| Compound | Symmetry | Method | Incompressibility [GPa] |
|---|---|---|---|
| C₈H₆I₄ | P-1 | rVV10 | 14 |